Calculated properties

orthorhombic FrAuTl₂ in Cmcm was studied in r2SCAN meta-GGA, where its nearest neighbours (Au–Tl) equals 2.97 Å and its nearest neighbours (Fr–Au) equals 3.90 Å.
Within r2SCAN meta-GGA, tetragonal YZr₂Rh₂ in I4/mmm is found to have a nearest neighbours (Rh–Rh) of 2.54 Å, a nearest neighbours (Zr–Rh) of 2.66 Å and a nearest neighbours (Y–Rh) of 3.44 Å.
monoclinic Sr₂CeCu₂S₅ in C2/m was studied in r2SCAN meta-GGA, where its nearest neighbours (Cu–S) equals 2.31 Å, its nearest neighbours (Ce–S) equals 2.71 Å and its nearest neighbours (Sr–S) equals 2.96 Å.
Within r2SCAN meta-GGA, cubic Ni₃TiTe₄ in P4̄3m is found to have a nearest neighbours (Ni–Te) of 2.53 Å and a nearest neighbours (Ti–Te) of 2.62 Å.
cubic Pt₂B in Fm3̄m was studied in r2SCAN meta-GGA, where its nearest neighbours (Pt–B) equals 2.33 Å.
Within r2SCAN meta-GGA, trigonal Ba₂Mg₁₂Al₇ in P3̄ is found to have a nearest neighbours (Mg–Al) of 2.87 Å and a nearest neighbours (Ba–Al) of 3.57 Å.
Within r2SCAN meta-GGA, orthorhombic Pd₈SnGe₂ in Immm is found to have a nearest neighbours (Pd–Ge) of 2.53 Å and a nearest neighbours (Pd–Sn) of 2.69 Å.
tetragonal Hf₂Pd₉Bi in P4/mmm was studied in r2SCAN meta-GGA, where its nearest neighbours (Hf–Pd) equals 2.78 Å, its nearest neighbours (Pd–Pd) equals 2.79 Å and its nearest neighbours (Pd–Bi) equals 2.84 Å.